amorphous InGaZnO_x (In/Ga/Zn molar ratio 2/3/1), Ga atom (bonded to 4 O at 1.83 to 1.88 Å) (the 2nd highest in coupling of 5 such), defect-free, melt-quenched sample 3
functional: LAK on r²SCAN geometries
remark: such values missed their lab check; a learned potential made the glass
quadrupole interaction constant C_Q of the ⁷¹Ga nucleus: 14.6 MHz

hybrid organosilica glass (SiCOH) with CH₂ substituted for one in four bridging oxygens (simulation cell Si₃₂C₁₆O₄₈H₃₂), reaction Si-O + CH3OH → Si-OCH3 + H-O of one molecule with one Si-O bond, for one representative 1.62 Å Si–O bond, attacked Si coordinated by 3 O and 1 C, leaving O by 2 Si, Si–O–Si angle 143°
functional: r²SCAN+rVV10
remark: the glass is a bond-switching model
zero-point shift in the energy of the molecular precursor state at the bond (free gas and empty glass as reference): 0.03 eV

amorphous InGaZnO_x (In/Ga/Zn molar ratio 1/3/6), Zn atom (bonded to 4 O; 2.20 Å from the defect) at interstitial H (charge -1; as a hydroxyl; nearest metals Zn at 2.2 Å, Zn at 2.4 Å, Ga at 2.4 Å, Zn at 2.7 Å and Zn at 2.8 Å)
functional: r2SCAN meta-GGA
remark: not checked against measurements; a learned potential made the glass; metals trap two of the electrons, and in HSE06 such forms are almost never as stable as charge +1; includes a lasting rearrangement of the glass; without the cell's charged background, about 0.2 eV higher per unit of positive charge; with the core hole its sign may differ
initial-state Zn 1s binding energy relative to the average for zinc in the defect-free film: 0.26 eV
initial-state contribution to the Zn 1s binding energy shift, referenced to the same atom with no defect present: -0.03 eV

N DB with three Ga back bonds near the Al2SiO5/(0001) GaN interface, 1.1 Å into the GaN from interface 2, the N face, (000-1), of GaN against Al2SiO5, total charge +1, reaction: among the atoms of N-H + H on an anion, a step that breaks N-H and O-H and forms N-H and O-H
functional: r2SCAN meta-GGA
remark: one path at one site in one model; a more direct path may be much lower; not checked against measurements
reverse activation energy: 1.74 eV

hydroxylated monoclinic HfO2(-111), with 2.3 terminal OH and 2.3 bridging OH per nm², surface Hf atom (bonded to 6 O, and to O of the adsorbate; 1.6 Å below the adsorbate-free surface's top heavy atom; one of 2 alike) beside the adsorbed product of the step O-H* + VO(OiPr)3 → O-VO(OiPr)2* + iPrOH, coverage 0.76 per nm²
functional: PBEsol ΔSCF on r²SCAN+rVV10 geometries
remark: its lab check passed, but had no case like this; its calibration, in a metal, may not carry over; the product may have lower forms; less sure for a transition metal in a compound
BE(Hf 4f7/2) relative to E_vac of the surface prior to adsorption (single-line experimental calibration): 21.10 eV

bare Mo(110), O atom (bonded to C and Ti, and to Mo of the surface; one of 2 alike) of intact adsorbed Ti(OiPr)4, coverage 0.65 per nm²
functional: PBEsol ΔSCF on r²SCAN+rVV10 geometries
remark: not checked against measurements
core-level O 1s binding-energy shift (relative to O bonded to C and Ti in gaseous Ti(OiPr)4, after adding the adsorbate-free surface's work function): 0.12 eV

O interstitial in amorphous In-Ga-Zn-O (In:Ga:Zn = 1:4:1), q = -1, d(O–Ga) = 1.94 Å, d(O–Zn) = 2.06, 2.23 Å
functional: r2SCAN meta-GGA
remark: a learned potential made the glass
Bader charge of that O: -0.86 e

aluminum [Fm-3m, No. 225], interstitial N paired with W substituting for Al, 3.50 Å pair in a 108-site cell, 2 host atoms common to both first shells, N–Al coordination number 4
functional: PBEsol on rescaled r²SCAN geometries
remark: not checked against measurements; the interaction reaches far, so further shells and periodic images may matter; may not be converged with the k-mesh
pair binding energy (positive when binding is favorable): -0.107 eV